First-principles data

With vdW-DF-cx, we obtain for Sn3Cd4S3Se4 (space group R3m) a density of electronic states g(E) within roughly 0.4 eV on either side of the Fermi level of 0.090 states/eV per atom.
Calculations on Hf$_2$Si (dihafnium silicide) (space group Pnma, #62) with HSE12 yield a density of electronic states g(E) within roughly 0.4 eV on either side of the Fermi level of 0.435 states/eV per atom and a relative energy vs. the I4/mcm polymorph of 188.9 meV atom⁻¹.